Computed values

compound; symmetry; system; method; density of electronic states g(E) within roughly 0.4 eV on either side of the Fermi level [states/eV per atom]
trigonal ordered Sn0.6Ge0.4S0.4Se1.6; #164; P substituting for S, 1 in 6; HSE06+D3(BJ); 0.129